| compound | space group | case | theory | remark | result |
|---|---|---|---|---|---|
| MgBi$_2$O$_4$ | C2/m | Mg$_{\mathrm{i}}$ | r²SCAN with HSE06 band edges | further charges may be stable | unpaired electrons (charge +2) 0.00; unpaired electrons (charge +1) 1; unpaired electrons (charge 0) 0.00 |
| zinc-blende GaAs | F-43m | N on As's site next to S on As's site | r2SCAN | - | lowest energy found relative to the nearest pair (charge +1, 5.67 Å apart) -0.04 eV |
| FeMnTiGe (110) | F$\bar{4}$3m | terminated by FeMnTiGe over FeMnTiGe | r2SCAN | - | tensile surface stress averaged over directions 2.0 N/m |
| HgTe$_{0.743}$S$_{0.257}$ | F$\bar{4}$3m | disordered solid solution | r²SCAN+rVV10 | - | energy of formation -0.16 eV/atom |
| zincblende zinc(II) sulfide | - | Ru$_{\mathrm{i}}$ migration, q = 0, unpaired electrons: 2 | RPA+ on HSE06's orbitals | this method missed its lab check | migration barrier (in all three dimensions) 0.72 eV |
| Ga2Sn3Cl8 | C2/m | - | r²SCAN+rVV10 | - | volume 29.8 Å³/atom |
| AgSbSe$_2$F$_6$ (100) | C2/c | terminated by Se over F, from the bulk band edges | r2SCAN | - | ionization energy 6.01 eV |
| WTa (110) | Pm$\bar{3}$m | terminated by WTa over WTa | r2SCAN | - | tensile surface stress averaged over directions 4.6 N/m |
| GaYBa$_2$Te$_5$ | Cmc2$_1$ | V$_{\mathrm{Ba}}$, 4a site at (0, 0.13, 0.36) | HSE06 | further charges may be stable | transition level above valence band (+2/0) 0.33 eV; transition level below conduction band (+2/0) 0.75 eV; transition level above valence band (0/-2) 0.56 eV; transition level below conduction band (0/-2) 0.52 eV |
| MgBaSi | P4/nmm | neutral V$_{\mathrm{Si}}$, under silicon-rich conditions | r2SCAN | - | defect formation energy 2.13 eV |
| Mn$_2$Sr$_2$O$_5$ (100) | Pbam | terminated by a half layer of O over O and SrO | r²SCAN+U | - | computed gap at face 1.36 eV |
| In$_2$Ag$_2$TeSe$_3$ | C2 | N$_{\mathrm{Te}}$ | r²SCAN+rVV10 with HSE06 band edges | - | transition level above valence band (0/-1) 0.05 eV; transition level below conduction band (0/-1) 0.88 eV |
| Al$_5$Ir$_6$Mn (001) | Cmmm | terminated by a half layer of MnAl$_2$ over 3 Ir | r2SCAN | - | moment within spheres of topmost atoms (Mn) 4.14 μB |
| ZnBa$_2$SbP (10$\bar{1}$) | P2$_1$/m | terminated by Sb over Ba | r²SCAN+rVV10 | - | tensile surface stress averaged over directions -0.5 N/m |
| ordered Cd$_{0.25}$Zn$_{0.75}$Te (100) | P$\bar{4}$3m | terminated by a half layer of Zn over 2 Te | r²SCAN+rVV10 | - | outer atoms move out from slab middle (Zn) -1.39 Å |
| SnPdBa$_2$ | R3m | - | r²SCAN+rVV10 | - | layer strain when freed 1.5 %; layer spacing in the crystal 8.75 Å; shortest contact between layers 5.26 Å |